Simulation summary

F6LiRbSn (space group P312, no. 149)
functional: DFT (r2SCAN)
formation energy: -2.98 eV/atom

B6Sb (space group R-3m, no. 166), at the lattice parameters of B6As
functional: DFT (PBEsol)
average nearest-neighbor distance: 1.748 Å
mean distance d_avg of the 3 nearest atoms from the Sb site: 2.055 Å

Al2AuIS3 (space group Cm, no. 8)
functional: vdW-DF-C09
conduction-band effective mass: 0.21 m0

Zr4PbCdC2 (space group P-6m2)
functional: PET-MAD-S 1.6 (machine-learned potential)
C44: 35.09 GPa
Voigt-Reuss-Hill Poisson ratio ν_VRH: 0.271
aggregate compressional wave velocity V_P: 4.638 km/s
polycrystalline transverse sound velocity: 2.598 km/s
θ_D from elastic constants: 325.3 K